{"formula": "C_Si substitutional defect at the Σ11 (113) symmetric [11̄0]-tilt grain boundary in fluorite NiSi₂", "case": "substituting for Si 0.7 Å from the boundary plane, one solute atom per 0.72 nm²", "xc": "r2SCAN", "remark": "not checked against measurements; the solute relaxes over 1 Å off that site", "E_seg vs. substitutional solute in bulk NiSi₂ (E_seg < 0: segregation favored) [eV]": -0.33}